Simulation summary

Crystal; Symmetry; System; Theory; Theoretical band gap [eV]
CsLiS(11-20); #194; film 6.4 angstroms in thickness; HSE06@PBE; 2.8
ordered Mg0.5Zn0.5Te(11-20); #160; film 6.6 angstroms in thickness; PBE0@PBE; 3.3
ordered K0.5Rb0.5Mg2AsS; #21; -; DFT (PBE); 1.0
ordered AlP0.4As0.6; #160; -; HSEsol; 2.0